r2SCAN predicts that Cd3Zn4SSe6 (Cm) has a theoretical band gap of 1.38 eV.
vdW-DF3-opt1 predicts that MgZn3S3Te (P3m1) (remark: doubtful: it includes the strain energy of another functional's geometry) has an E_form of -0.88 eV atom⁻¹.
r2SCAN gives PbGeSi (P-3m1) (+2.4% biaxial strain in the (0001) plane) a lattice parameter a of 3.881 Å, a unit cell dimension c of 12.42 Å, a density ρ of 6.311 g/cc, an average nearest-neighbor distance of 2.528 Å, a minimum first-shell coordination distance d_min of Pb of 2.835 Å and a longest Pb–neighbour distance in the first coordination sphere of 2.835 Å.
PBEsol gives In3 K2 (I4/mmm, no. 139) (remark: doubtful: the gap is so narrow that the bands may be crossed or inverted) a theoretical smallest valence-to-conduction band gap at the same k-point of 0.249 eV.
EAM (force field) predicts that Fe2 Pd7 (P-31m, no. 162) has a lowest zone-centre optic mode frequency (negative when imaginary) of 76.97 cm-1.
PBEsol+DMFT predicts that Cr1 Ge1 Ni1 (P6_3/mmc, no. 194) (remark: not the ground state) has a largest lasting magnetic moment of any d shell in the paramagnetic regime of 2.342 Bohr magnetons and a maximum instantaneous local moment of a d shell of 2.929 Bohr magnetons.
PBEsol+DMFT predicts that geikielite (magnesium titanate) (R-3, no. 148) (-4.5% uniaxial strain along [0001]) has a largest lasting magnetic moment of any d shell in the paramagnetic regime of 0.000 Bohr magnetons and a maximum instantaneous local moment of a d shell of 1.167 Bohr magnetons.
HSE06 predicts that delafossite LaCuO2 (+1.6% biaxial strain in the (10-10) plane, other dimensions held) (remark: doubtful) has an effective mass of electrons of 0.73 m_e.